DFT results

Task: estimate the LDA result for the (1 0 0) facet of matlockite (PbFCl) (film thickness 10.0 Å).
Answer: electron affinity 3.16 eV

Q: What does PBEsol give for the PtLi$_{2}$ (11-20) surface in P6/mmm, no. 191 (film thickness 10.4 Å)?
A: The density of states within about 0.2 eV of the Fermi level is 0.264 states/eV per atom.

Q: What does PET-MAD-S 1.6 (machine-learned potential) give for a $\mathrm{Ga_{Sn}}$ center in a sheet of SnZrSe$_{4}$ (substitution level 1/6)?
A: The substitution energy is 0.43 eV.

Q: What does PBEsol give for the SnTi$_{2}$GeO$_{8}$ (0 1 0) surface in Immm, no. 71 (film thickness 9.8 Å)?
A: The electron affinity is 6.40 eV.

Task: estimate the revPBE result for Ga$_{4}$In$_{2}$La in Cmm2, no. 35 (remark: doubtful).
Answer: density of states within about 0.4 eV of the Fermi level 0.231 states/eV per atom

Q: What does SevenNet-l3i5 (machine-learned potential) give for the TiSe (0 1 0) surface in Pnma, no. 62 (film thickness 6.8 Å)?
A: The surface energy is 0.76 J/m2.

Q: What does PBE give for Na2In3Sn3 in Pmmm?
A: The computed band gap is 0.00 eV.

Q: What does PBEsol give for a $\mathrm{Te_{Sb}}^{0}$ center in a sheet of BiSbTe$_{3}$ (20 atoms/cell) (remark: doubtful)?
A: The net spin moment of the cell is 0.333 μB and the largest spin moment on one atom is 0.079 μB.

Q: What does r2SCAN+D3(BJ) give for Sn2GeSi in R3m (remark: doubtful: it includes the strain energy of another functional's geometry)?
A: The energy of formation is 0.09 eV/atom.

Q: What does optB86b-vdW give for a nanosheet of BN in P-6m2, no. 187 (3 monolayers)?
A: The ionization energy is 5.91 eV.

Task: estimate the WC result for bcc Au.
Answer: density of states within about 0.4 eV of the Fermi level 0.287 states/eV per atom

Q: What does PBEsol give for the (001) surface of Mg2ZnO3 in Immm (18.1 Å film)?
A: The electron affinity is 3.00 eV.